First-principles data

HfO2 (P42/nmc), (100) surface, 8.9 Å film by r2SCAN -> surface energy 1.7 J/m2
CoNiB₂ (No. 12), (100) facet, 3.6 Å thin film by PET-OMAD-S (machine-learned potential) -> surface energy 2.4 J/m2
rock-salt HfN (Fm-3m), (001) surface, 9.0 Å film by LDA (VWN) (remark: doubtful: it includes the strain energy of another functional's geometry) -> surface energy 1.9 J/m2
In₂Al₅ (No. 12), (100) facet, 13.4 Å thin film by PET-OMat-S (machine-learned potential) -> surface energy 0.7 J/m2